Simulation summary

- monoclinic Mg$_2$Cd$_5$HgTe$_8$ [Cm], Hg$_\text{Te}^{0}$ (site 1 of 6), 32-atom cell: HSE06 (remark: doubtful: the k-points may have missed a band edge, or a crossing of bands) computed max. energy gap near E$_F$ 0.320 eV, computed electronic gap between occupied and empty levels 0.320 eV
- orthorhombic La$_2$NiSn$_4$ (010) [Amm2], 6.8 Å film: r²SCAN computed energy gap 0.00 eV
- trigonal BaMnS$_2$O$_8$ [P321], V$_\text{O}^{0}$ (4-fold site), 36-atom cell: HISS computed max. energy gap near E$_F$ 6.470 eV, computed electronic gap between occupied and empty levels 6.470 eV, total spin magnetic moment of the cell 15 μB, maximum atom-resolved spin moment 4.468 μB
- trigonal Cd$_6$S$_2$SeTe$_3$ [P3m1], V$_\text{Cd}^{0}$ (site 6 of 6), 36-atom cell, from the pure elements: HSE06 (remark: doubtful: it includes the strain energy of another functional's geometry) E$_{form}$ 3.77 eV
- NpPd2Ge2 [I4/mmm], (100) surface, 6.2 Å film: mBEEF electronic density of states near the Fermi level (within about 0.2 eV) 0.788 states/eV per atom, spin polarization around the Fermi energy 34.79 %, maximum atom-resolved spin moment 4.227 μB
- AgAl4InSe8 [P-42m]: PBEsol second-order elastic constant C$_{33}$ 42.65 GPa, second-order elastic constant C$_{44}$ 18.24 GPa, highest Γ-point phonon frequency of the simulation cell 412.6 cm^-1, enthalpy of mixing ΔH$_{mix}$ from the P$\bar{4}$2m end members AgIn$_5$Se$_8$ and AgAl$_5$Se$_8$ -0.297 meV per atom, ν$_{VRH}$ 0.295, isotropic aggregate V$_P$ 3.634 km/s
- rhombohedral Zn$_4$SSe$_2$Te [R3m]: HSE06 formation energy -0.79 eV per atom
- monoclinic YNi$_4$Cu$_8$ [C2/m]: r²SCAN length of lattice vector a 9.526 Å, unit-cell parameter b 8.261 Å, c 4.745 Å
- rhombohedral V$_3$Cr$_4$ [R$\bar{3}$], Ta$_\text{V}$, 1 in 12: r²SCAN electronic density of states near the Fermi level (within about 0.4 eV) 0.857 states/eV per atom
- cubic Sr$_2$MgZn [Fm$\bar{3}$m], Ag$_\text{Mg}$, 1 in 8: HSE12 electronic density of states near the Fermi level (within about 0.4 eV) 0.648 states/eV per atom
- BaNiRuGe2 [I-4m2], Mn substituting for Ru, 1 in 5: HSE06 electronic density of states near the Fermi level (within about 0.4 eV) 0.277 states/eV per atom
- tetragonal Ag$_2$ZnIn [I4/mmm], Au$_\text{Ag}$, 1 in 16: PET-OMat-S (machine-learned potential) energy of substitution -0.31 eV
- monoclinic MoCrP$_4$ [Cm]: PET-OMat-S (machine-learned potential) Debye temperature (elastic) 601.2 K
- Nb3N2 [R-3c]: r²SCAN formation energy -1.14 eV per atom
- Zr5CSb3 [P63/mcm], neutral O interstitial, 36-atom cell, from the pure elements: r²SCAN E$_{form}$ -2.40 eV
- cubic WIr$_3$ [Pm$\bar{3}$m], Ir$_\text{W}^{0}$, 32-atom cell, W-rich: r²SCAN E$_{form}$ 1.41 eV